PBEsol on r2SCAN+rVV10 geometries predicts that an M-phase (P21/c) HfO2 (001) film with 6 layers of metal ions and vacuum on both sides (1 NH3 adsorbed on each surface per 26 Å² cell) (remark: not checked against measurements; sensitive to the arrangement of H) has a magnitude of the difference between its faces' vacuum levels of 0.15 eV. r2SCAN+rVV10 gives an M-phase (P21/c) ZrO2 (001) film with 6 layers of metal ions and vacuum on both sides (4 H2O adsorbed on each surface per 27 Å² cell) (remark: not checked against measurements; some molecules are loosely bound and turn easily; sensitive to the arrangement of H) a magnitude of the difference between its faces' vacuum levels of 0.01 eV and a change in ionisation energy from the bare film (from the bulk band edge, mean of both faces) of -0.79 eV.